formula & space group & system & method & remark & calculated band gap [eV] & experiment \\
\hline
ordered Ba$_{0.25}$Sr$_{0.75}$O & Amm2 & - & GW (G0W0@HSE06) & - & 3.9 & - \\
HgGeSe (100) surface & Pmn2$_1$ & 7.8 Å thick film & PBEsol+D3(BJ) & - & 0.4 & - \\
rock-salt InSe & Fm-3m & (001) surface, 8.7 Å film & r²SCAN+SOC & - & 0.0 & bulk InSe (rhombohedral, R3m): band gap 1.32 eV (indirect) \\
Ru$_3$Co$_3$Cu$_2$ & Pmm2 & - & HSE & - & 0.0 & - \\
ScZrZn$_2$ & - & (010) surface slab, ~14 Å thick ({110} of the parent cubic lattice) & HSE & - & 0.0 & - \\
Mo$_2$Ru$_5$Cu & Amm2 & - & r²SCAN & - & 0.0 & - \\
TlTaOBr$_4$ & C2 & - & LDA & - & 1.3 & - \\
Ti$_2$NbGe$_6$ & - & (001) surface slab, approximately 14 Å in thickness, {0001}-oriented in the parent hexagonal frame, zirconium in place of the outermost titanium & HISS & - & 0.0 & - \\
FeIr$_8$ & I4/mmm & - & GGA-PBEsol & - & 0.0 & - \\
Ba$_3$Ag$_5$ & - & (110) surface slab, ~9 Å thick, outermost Ba replaced by Sr & HSE & - & 0.0 & - \\
B$_4$PAs$_2$Sb (010) surface & Cm & 3.4 Å thick film & PBEsol+D3(BJ) & - & 1.1 & - \\
CrWN$_2$ & R3m & - & HISS & not the ground state & 0.0 & - \\